DFT results

PBEsol run on Ba3ScRu2O9 (barium scandium ruthenium oxide) (P-3m1) finished: density of states within about 0.4 eV of the Fermi energy = 0.525 states/eV per atom, highest spin magnetic moment among all atomic sites = 0.888 Bohr magnetons
PBEsol run on B27 titanium monosilicide, Mg substituting for Si, 6.25% Mg doping finished: density of states within about 0.4 eV of the Fermi energy = 0.473 states/eV per atom
TM run on CaCoO (P42/mmc) finished: density of states within about 0.4 eV of the Fermi energy = 0.460 states/eV per atom, spin polarisation near the Fermi level = -89.13 %, highest spin magnetic moment among all atomic sites = 1.180 Bohr magnetons
PBEsol run on Ti2ZnN (titanium zinc nitride) (P6_3/mmc), F substituting for N, substituted fraction x = 1/8 finished: density of states within about 0.4 eV of the Fermi energy = 0.543 states/eV per atom